Simulation summary

With r²SCAN+rVV10 on rev-vdW-DF2 geometries, we obtain for an ordered monolayer of the thiol C18H38S (R-SH → RS* + ½ H2, R = octadecyl) on bare Cu(111) surface (4.55 molecules/nm², 1 per cell) (remark: not checked against measurements) a work function of the uncoated surface of 4.96 eV.